With r2SCAN+rVV10, we obtain for a periodic (111) heterostructure of alternating SrTiO3 and CaHfO3 perovskite layers (2 and 2 cation planes in turn, stress-free, space group R3, pseudocubic axes a ≤ b ≤ c) (remark: not checked against measurements; omits the quantum motion that keeps real SrTiO3 non-polar) an average polar shift of Ti in the a direction of 0.085 Å, a mean polar off-centring of titanium along the b axis of 0.085 Å and a mean Ti polar displacement along the c axis of 0.085 Å.

With LDA, we obtain for the anatase polymorph of TiO2 with 3 Ga and 3 Ta incorporated substitutionally at Ti sites for every 8 formula units (space group P1, single quasi-random configuration, relaxed stress-free cell, referred to ideal anatase axes with a ≤ b) (remark: not checked against measurements; includes local shifts around the defects) an average polar shift of Ti in the a direction of 0.046 Å, a mean polar off-centring of titanium along the b axis of 0.054 Å, a mean Ti polar displacement along the c axis of 0.049 Å and a P_ion (formal charges) of 7.5 μC/cm².